Cu substituting for Ag (site 1 of 3) in Ba2Ag4Ga3Al [C222] (1 in 12) was studied in PET-OMat-S (machine-learned potential), where its substitution energy equals 0.2 eV.

Within PET-MAD-S 1.6 (machine-learned potential), TiTa4W5 [P4/mmm] is found to have a shear modulus (Hill average) of 50.37 GPa, a Young's modulus (Hill average) of 138.9 GPa, an elastic constant C11 of 249.3 GPa, an elastic constant C12 of 161.6 GPa, an elastic constant C13 of 164.5 GPa and an elastic constant C33 of 242.7 GPa.

A sheet of BiSe2 (bismuth diselenide) [C2/m] (2 layers) was studied in HSE06+D3, where its electron affinity equals 3.7 eV.

Within PBEsol, Sc3AgIn2 [P-3m1] is found to have an elastic constant C33 of 159.7 GPa, an elastic constant C44 of 26.63 GPa, a Poisson's ratio (Hill average) of 0.341, a longitudinal speed of sound in a polycrystal of 4.366 km/s, a transverse speed of sound in a polycrystal of 2.143 km/s and an elastic Debye temperature of 259.7 K.